According to r2SCAN on r2SCAN+rVV10 geometries, reacted hexafluorobutadiene (split into F (on Ru) and C4F5 (on O and Ru)) on Ru(0001) slab with an ordered (2×2) overlayer of O adatoms in threefold hcp positions (¼ monolayer) (adsorbed at a surface density of 0.99 × 10¹⁴ per cm²) (remark: other products may be lower) has a post-adsorption work function φ of 5.97 eV.

According to r2SCAN on r2SCAN+rVV10 geometries, reacted AlMeCl2 (split into CH3AlCl (on Ru) and Cl (on Al and Ru)) on clean (110)-oriented RuAl surface (adsorbed at a surface density of 1.00 × 10¹⁴ per cm²) (remark: other products may be lower) has a post-adsorption work function φ of 4.81 eV.

According to r2SCAN on r2SCAN+rVV10 geometries, intact adsorbed NMe3 on pristine Cu(111) (adsorbed at a surface density of 1.14 × 10¹⁴ per cm²) has a post-adsorption work function φ of 3.69 eV.

At the r2SCAN on r2SCAN+rVV10 geometries level, adsorbed atomic O on TiN(111) slab capped by a complete O plane in place of the next N plane, with one O–H bond per three capping O atoms (adsorbed at a surface density of 1.08 × 10¹⁴ per cm²) (remark: an idealized termination; a bond of the surface opens) shows a post-adsorption work function φ of 3.68 eV.

At the r2SCAN on r2SCAN+rVV10 geometries level, intact adsorbed H2 on pristine Mo(110) (adsorbed at a surface density of 0.89 × 10¹⁴ per cm²) (remark: at best metastable, as a reacted form is lower) shows a post-adsorption work function φ of 4.49 eV.

At the r2SCAN on r2SCAN+rVV10 geometries level, reacted InMe3 (split into CH3In (on Ir) and 2 × CH3 (on Ir)) on pristine Ir(111) (adsorbed at a surface density of 0.98 × 10¹⁴ per cm²) (remark: other products may be lower) shows a post-adsorption work function φ of 4.61 eV.

At the r2SCAN on r2SCAN+rVV10 geometries level, adsorbed atomic H on clean Si-Co-Si trilayer-terminated CoSi₂(111) (adsorbed at a surface density of 0.91 × 10¹⁴ per cm²) shows a post-adsorption work function φ of 5.23 eV.

According to r2SCAN on r2SCAN+rVV10 geometries, reacted hexafluorobutadiene (split into 3 × F (on W) and C4F3 (on W)) on bare W(110) (coverage 0.88 per nm²) (remark: other products may be lower) has a post-adsorption work function φ of 5.49 eV.